Computed values

Mg2Au5P2 [P4/mmm]
functional: r²SCAN+rVV10
density of states within about 0.2 eV of the Fermi level: 0.244 states/eV per atom

HfTaSe4 [C2/m]
functional: MS-PBEl
density of states within about 0.2 eV of the Fermi level: 0.345 states/eV per atom

BaCu3O4 [Cmmm]
functional: PBEsol+SOC
density of states within about 0.2 eV of the Fermi level: 0.337 states/eV per atom
largest orbital moment on one atom, in size: 0.041 μB

LaY4 [R-3m]
functional: r²SCAN+D3(BJ)-ATM
density of states within about 0.2 eV of the Fermi level: 1.489 states/eV per atom

NbMo7 [P4/mmm]
functional: optB88-vdW
density of states within about 0.2 eV of the Fermi level: 0.558 states/eV per atom

ordered W0.5Mo0.5PSb [Cm], biaxial ε∥ = +2.4%, (001) plane
functional: DFT (r2SCAN)
density of states within about 0.2 eV of the Fermi level: 0.215 states/eV per atom
energy relative to the unstrained cell: 17.56 meV/atom
mean in-plane stress, positive in tension: 6.362 GPa

Sc2Mn2Ga2C [C2/m], at 5 GPa
functional: DFT (PBEsol)
density of states within about 0.2 eV of the Fermi level: 0.571 states/eV per atom

Ru2PdSi2 [P4/mbm]
functional: rMS-RPBEl
density of states within about 0.2 eV of the Fermi level: 0.578 states/eV per atom